Simulation summary

Mn (#63), (0 1 0) surface plane, 13.7 Å thin film by DFT-r2SCAN → surface energy 3.44 J/m2
Ta4RhGa (I422) by r²SCAN+rVV10 → volume 16.8 Å³/atom
GaIn8Pt3 (#221) by MS-PBEl → density of states within about 0.4 eV of the Fermi level 0.331 states/eV per atom
MnNaCs2H6 (#164), (11-20) surface plane, 9.3 Å thin film by DFT-PBEsol → work function 1.93 eV
AuPt (#129), neutral antisite Au on the Pt sublattice (AuPt), 36-atom supercell, Au-rich conditions by MS-PBEl (remark: doubtful: it includes the strain energy of another functional's geometry) → formation energy 0.08 eV
Cr4CoCuS8 (#216), neutral vacant S site (VS) (next to 3 Cr and 1 Cu), 28-atom host supercell, chemical potentials taken from the elemental phases by DFT-PBEsol (remark: doubtful) → formation energy 2.72 eV
ZnInBr3 (#1), Au replacing Zn (AuZn) (site 1 of 2), 1 in every 6 substituted by PET-OMat-S (machine-learned potential) → substitution energy 2.09 eV
Sc4Sr2S5O3 (#38) by MACE-MPA-0 (machine-learned potential) (remark: doubtful: the cell and its end members may not have kept one structure) → energy of mixing from SrSc2O4 and SrSc2S4 in the Cmcm structure 113.4 meV/atom
Ru2BaO8 (#12), (1 1 0) surface plane, 14.1 Å thin film by DFT-r2SCAN → density of states within about 0.2 eV of the Fermi level 0.495 states/eV per atom, spin polarisation near the Fermi level 99.53 %, largest spin moment on one atom 0.485 μB
Mo3V2Nb4 (#164), (0001) surface plane, 16.3 Å thin film by DFT-PBEsol → density of states within about 0.2 eV of the Fermi level 0.886 states/eV per atom
β-CaB2H8 (#84), neutral H self-interstitial (H_i), 44-atom simulation cell by DFT-r2SCAN → calculated widest gap near the Fermi level 3.235 eV, calculated gap between filled and empty levels 0.000 eV
Ta4HfC5 (#139) by DFT-PBEsol → lowest optical phonon at the zone centre (negative if imaginary) 95.89 cm⁻¹